Calculated properties

Compound, Symmetry, System, Functional, Remark, Result
HfPdNi2Ge2, P4mm, +2% biaxial strain in the (001) plane, hybrid DFT (HSE06), -, calculated band gap 0.00 eV
Li3Tl2Br5, C2/m, -, HSEsol, -, electron band mass 0.56 m_e
Mo3PtSe8, R-3, -, PBEsol+SOC, -, electronic DOS in a window of about ±0.4 eV centered on the Fermi energy 0.545 states/eV per atom; maximum site-projected spin moment 1.220 μ_B; highest atom-resolved orbital moment m_L in absolute value 0.021 μ_B
Ti3Si4C7, R3m, +2% biaxial strain in the (10-10) plane, DFT (r2SCAN), -, strain energy 12.15 meV/atom; direction-averaged in-plane stress σ_ip (positive for tension) 8.245 GPa
SrCrF6, R-3m, -, PBEsol+SOC, -, electronic DOS in a window of about ±0.2 eV centered on the Fermi energy 0.844 states/eV per atom; maximum site-projected spin moment 1.910 μ_B; highest atom-resolved orbital moment m_L in absolute value 0.126 μ_B
ZrNbAlC, P-3m1, -, BEEF-vdW, -, enthalpy of formation -0.61 eV per atom
Zn2Y6Ga3Si, I4mm, -, DFT (r2SCAN), -, enthalpy of formation -0.57 eV per atom
TlGaF4, P4/mmm, -, DFT-PBEsol, -, electron band mass 0.58 m_e
Rb2AcBiS4, P2/m, at 4 GPa, DFT-PBEsol, -, wavenumber of the lowest-lying optical phonon at the Brillouin zone centre (negative if imaginary) 47.17 1/cm; mean high-frequency relative permittivity 6.029; isotropically averaged refractive index n(λ → ∞) 2.455
As4Se5, P21/m, at 3 GPa, HSE06+D3(BJ), -, calculated band gap 1.24 eV
Cs2TiBr5I, I4mm, -, optPBE-vdW, -, hole conductivity effective mass (directional harmonic mean) 0.914 m_e
Al5P4Sb, I-4, -, DFT-PBEsol, -, V/N 21.9 Å3/atom
IrGe2, Fm-3m, -, RPA@r²SCAN, -, enthalpy of formation -0.16 eV per atom
RbLiTiF6, P312, -, GW (G0W0 from PBEsol), -, calculated band gap 9.58 eV
Y3LuB4, Cm, "+1.6% biaxial strain in the (001) plane, other dimensions held", MACE-MPA-0 (machine-learned potential), -, strain energy 6.614 meV/atom; direction-averaged in-plane stress σ_ip (positive for tension) 3.553 GPa
Sc2IrAg, P4/mmm, -, hybrid DFT (HSE06), -, electronic DOS in a window of about ±0.2 eV centered on the Fermi energy 0.407 states/eV per atom; average v_F 5.271 10⁵ m/s
Y3GeSe2, C2/m, -, DFT (r2SCAN), -, lattice parameter a 7.101 angstrom; b 12.39 angstrom; length of lattice vector c 4.118 angstrom; density 5.590 g/cm^3; average distance from each atom to its closest neighbor 2.868 angstrom; mean separation ⟨d⟩ between selenium and its 6 closest neighbors 2.936 angstrom
Sn3S5Se, P31m, -1.5% biaxial strain in the (0001) plane, r²SCAN+D3(BJ), -, wavenumber of the lowest-lying optical phonon at the Brillouin zone centre (negative if imaginary) 70.45 1/cm
B5PAsSb3, R3m, "+1.5% biaxial strain in the (10-10) plane, other dimensions held", DFT (r2SCAN), -, strain energy 6.804 meV/atom; direction-averaged in-plane stress σ_ip (positive for tension) 4.411 GPa
scheelite-type zirconium germanate, -, -, AM05, doubtful: it includes the strain energy of another functional's geometry, enthalpy of formation -2.54 eV per atom
TiHf4, R-3m, -, hybrid DFT (HSE06), -, magnetization M 0.80 μB/atom
AlRuAs, P4/nmm, -, r²SCAN+SOC, -, electronic DOS in a window of about ±0.2 eV centered on the Fermi energy 0.277 states/eV per atom
K2GaH5, P4/mmm, -, DFT-PBEsol, -, static dielectric constant κ 15.2
InAl3Sb2As2, Cm, +1.6% biaxial strain in the (010) plane, DFT (r2SCAN), -, strain energy 5.376 meV/atom; direction-averaged in-plane stress σ_ip (positive for tension) 1.937 GPa
Rb2Na2STe, P4mm, -, PET-OMat-S (machine-learned potential), -, V/N 33.5 Å3/atom
Y2N, R-3m, -, DFT (r2SCAN), -, V/N 21.0 Å3/atom
TiPt5P, P4/mmm, +1.5% shear strain between [110] and [001], MACE-MPA-0 (machine-learned potential), -, wavenumber of the lowest-lying optical phonon at the Brillouin zone centre (negative if imaginary) 71.12 1/cm
ZrTiN2O, C2/m, -, optB88-vdW, doubtful: it includes the strain energy of another functional's geometry, mixing enthalpy with respect to C2/m Ti2N2O and C2/m Zr2N2O -44.45 meV/atom
Cs3PS3, R3m, +0.75% uniaxial strain along [1-100], DFT (r2SCAN), -, static dielectric constant κ 8.9
Cs2NaTaTe3Se, Cm, -, DFT (r2SCAN), -, density 4.705 g/cm^3; average distance from each atom to its closest neighbor 2.856 angstrom; lattice parameter a 7.772 angstrom; b 13.04 angstrom; length of lattice vector c 7.534 angstrom; conventional unit cell angle β 120.6 °
Hg4Br3Cl3I2, Fmm2, -, PET-OMAD-S+D3(BJ) (machine-learned potential), -, V/N 30.1 Å3/atom
GaInSe2, R3m, -, DFT (r2SCAN), -, electronic DOS in a window of about ±0.2 eV centered on the Fermi energy 0.055 states/eV per atom